| Compound | Symmetry | Functional | Calculated band gap on the k-point mesh, which may exceed the true gap (0 if below 0.1 eV) [eV] |
|---|---|---|---|
| GdNi5Pb | P63/mmc | PBE+U | 0.00 |
| trigonal CaCr2Si2O8 | P-3c1 | DFT-r2SCAN | 1.54 |